Computed values

When the Ag_Cu defect in Cu1 Mg5 O6 (space group C2/m) (1 in 4) is calculated with DFT-PBEsol, the largest atomic spin magnetic moment is 0.591 μ_B.
When the Se_Si defect in O4 Si1 Zn2 (space group I4̄2d) (1 in 6) is calculated with PET-OMat-S+D3(BJ) (machine-learned potential), the energy of substitution is 8.1 eV.
We ran DFT-HSE06 on the Br1 F6 Rb1 (112̄0) surface (space group R3̄m) (11.7 Å film) and found that its calculated bandgap is 5.2 eV.
When the Ba1 La1 Ni1 O6 Ru1 (100) surface (space group I4̄) (8.3 Å film) is calculated with DFT-PBEsol, the mean density of states in a window of roughly ±0.2 eV centred on E_F is 0.326 states/eV per atom, the spin polarisation near the Fermi level is 10.20 % and the largest atomic spin magnetic moment is 1.386 μ_B.
When Sc2CS (space group R-3m) is calculated with BEEF-vdW, the mean density of states in a window of roughly ±0.4 eV centred on E_F is 0.080 states/eV per atom.
We ran TM on the W_Ag defect in Ag1 C1 N1 O1 (space group P2₁/m) (1 in 8) (remark: doubtful: it includes the strain energy of another functional's geometry) and found that its energy of substitution is 4.5 eV.
When MgNi5 (space group Cmmm) is calculated with PBEsol+DMFT, the largest persistent d-electron local moment in the paramagnet is 0.253 μ_B, the highest instantaneous on-site magnetic moment of the d electrons is 1.008 μ_B and the quasi-particle mass in units of the bare band mass is 2.125.
When the Zn_In defect (next to 4 In, 4 Mg and 4 Y) in In3 Mg2 Y1 (space group C2/m) (1 in 18) is calculated with DFT-HSE06, the energy of substitution is 0.4 eV.
When the Cs1 Cu5 Se3 (100) surface (space group Pmma) (19.8 Å film) is calculated with SevenNet-l3i5 (machine-learned potential), the surface energy σ is 0.3 J m-2.
We ran DFT-PBEsol on the Hf1 Se1 Ti2 (110) surface (space group Cmcm) (9.9 Å film) and found that its work function is 3.4 eV.
We ran mBEEF on a neutral B-on-P antisite (site 2 of 2) in B2NP (space group R3m) (32-atom cell, from the pure elements) (remark: doubtful: it includes the strain energy of another functional's geometry) and found that its defect formation enthalpy ΔH_f is 1.3 eV.
We ran DFT-PBEsol on Co1 Ni3 Pt4 Se16 (space group P1) (remark: doubtful: it includes the strain energy of another functional's geometry) and found that its formation energy per atom is -0.3 eV/atom.
When the Pt_Rh defect in Rh1 Zn7 (space group Fm3̄m) (1 in 4) is calculated with DFT-PBEsol, the mean density of states in a window of roughly ±0.4 eV centred on E_F is 0.298 states/eV per atom.
We ran r2SCAN+SOC on Hf substituting for Pd in PdAl (space group P213) (1 in 16) (remark: doubtful) and found that its energy of substitution is 2.4 eV.
When the Ni2 Pt1 (010) surface (space group Cmcm) (11.0 Å film) is calculated with PET-OMat-S (machine-learned potential), the surface energy σ is 2.0 J m-2.
When the (001) surface of CdZnGe2O6 (space group C2/c) (10.6 Å film) is calculated with BLYP, the surface energy σ is 0.9 J m-2.
We ran DFT-PBEsol on the Sc_Zr defect in rock-salt ZrC (space group Fm3̄m) (1 in 16) and found that its mean density of states in a window of roughly ±0.4 eV centred on E_F is 0.171 states/eV per atom.
We ran rVV10 on the P_Se defect (site 2 of 5) in Ga1 In7 Se5 Te3 (space group P3m1) (1 in 15) (remark: doubtful) and found that its net magnetic moment of the simulation cell (spin only) is 0.344 μ_B and its largest atomic spin magnetic moment is 0.060 μ_B.
We ran DFT-r2SCAN on the Li_Ag defect in Ag1 Au2 In1 Sb2 (space group P4̄m2) (1 in 4) and found that its lattice constant a is 4.635 Å, its lattice constant c is 6.605 Å, its average bond length at the dopant site (4 nearest neighbors) is 2.777 Å and its relative variation of the volume per atom is -0.756 %.
When the neutral Ti_Ag defect in Ag2 Ti3 (space group I4/mmm) (25-atom cell) is calculated with optB88-vdW, the mean density of states in a window of roughly ±0.4 eV centred on E_F is 1.220 states/eV per atom.
When At2 Sn1 (space group P6₃mc) is calculated with rVV10, the directionally averaged hole effective mass (harmonic mean) is 0.330 m₀, the G_VRH is 7.68 GPa, the Hill Young's modulus E_H is 20.17 GPa, the C11 is 27.95 GPa and the C12 is 13.16 GPa.
We ran DFT-PBEsol on the (100) surface of Cs2MoOBr5 (space group I4mm) (7.5 Å film) and found that its largest atomic spin magnetic moment is 0.434 μ_B.
When the As1 In4 P1 Sb2 (112̄0) surface (space group P3m1) (8.8 Å film) is calculated with DFT-r2SCAN, the mean nearest-neighbor separation is 2.656 Å, the geometric slab thickness excluding atomic radii is 7.639 Å and the minimum nearest-neighbour distance is 2.497 Å.
We ran DFT (LDA) on a (100) film of CsBi2F7 (about 7 Å thick (on the ordered crystal's own axes)) and found that its CBM depth below vacuum is 3.2 eV.